Simulation summary

crystal & space group & method & magnetisation μ0M in PBEsol [T] \\
\hline
Mn2SnBi & Pnma & PBEsol & 0.87 \\